DFT results

With r2SCAN meta-GGA, we obtain for orthorhombic ZrGeSi (space group Cmcm, No. 63) a V_zz(Zr) of -1.10 ×10²¹ V/m², an EFG asymmetry parameter η at the Zr site of 0.28, a modulus of the zirconium nuclear quadrupole coupling e²Qq/h of 4.67 MHz, a highest Zr NQR frequency of 1.38 MHz, a V_zz(Ge) of -12.3 ×10²¹ V/m² and an EFG asymmetry parameter η at the Ge site of 0.01. Calculations on orthorhombic Sc2ZrCo (space group Cmcm, No. 63) with r2SCAN meta-GGA yield a V_zz(Sc) of -2.37 ×10²¹ V/m², an EFG asymmetry parameter η at the Sc site of 0.24, a modulus of the scandium nuclear quadrupole coupling e²Qq/h of 12.6 MHz, a highest Sc NQR frequency of 2.68 MHz, a V_zz(Zr) of -2.72 ×10²¹ V/m² and an EFG asymmetry parameter η at the Zr site of 0.89. Calculations on brannerite-type magnesium metavanadate with r2SCAN meta-GGA yield a V_zz(Mg) of -1.88 ×10²¹ V/m², an EFG asymmetry parameter η at the Mg site of 0.78, a modulus of the magnesium nuclear quadrupole coupling e²Qq/h of 9.06 MHz, a highest Mg NQR frequency of 2.49 MHz, a V_zz(V) of 5.59 ×10²¹ V/m² and an EFG asymmetry parameter η at the V site of 0.34. Calculations on orthorhombic Rb2TiP2 (space group Ibam, No. 72) with r²SCAN+rVV10 yield a V_zz(Rb) of -3.41 ×10²¹ V/m², an EFG asymmetry parameter η at the Rb site of 0.65, a modulus of the rubidium nuclear quadrupole coupling e²Qq/h of 11.0 MHz, a highest Rb NQR frequency of 5.88 MHz, a V_zz(Ti) of -5.18 ×10²¹ V/m² and an EFG asymmetry parameter η at the Ti site of 0.03. Calculations on cubic Ru3Be17 (space group Im-3, No. 204) with r2SCAN meta-GGA yield a V_zz(Ru) of -6.59 ×10²¹ V/m², an EFG asymmetry parameter η at the Ru site of 0.87, a modulus of the ruthenium nuclear quadrupole coupling e²Qq/h of 73.3 MHz and a highest Ru NQR frequency of 19.8 MHz. With r2SCAN meta-GGA, we obtain for monoclinic Ti4V2C3S3 (space group C2/c, No. 15) a V_zz(V) of 1.77 ×10²¹ V/m², an EFG asymmetry parameter η at the V site of 0.49, a modulus of the vanadium nuclear quadrupole coupling e²Qq/h of 2.22 MHz and a highest V NQR frequency of 0.464 MHz. Calculations on Rb3Ca2I2Cl5 (space group I4/mmm) with r²SCAN+rVV10 yield a V_zz(Ca) of 0.51 ×10²¹ V/m², an EFG asymmetry parameter η at the Ca site of 0.00, a modulus of the calcium nuclear quadrupole coupling e²Qq/h of 0.499 MHz, a highest Ca NQR frequency of 0.107 MHz, a V_zz(I) of 5.25 ×10²¹ V/m² and an EFG asymmetry parameter η at the I site of 0.00. With r2SCAN meta-GGA, we obtain for hexagonal Mg15Mn (space group P-6m2, No. 187) a V_zz(Mn) of -0.21 ×10²¹ V/m², an EFG asymmetry parameter η at the Mn site of 0.00, a modulus of the manganese nuclear quadrupole coupling e²Qq/h of 1.66 MHz and a highest Mn NQR frequency of 0.497 MHz.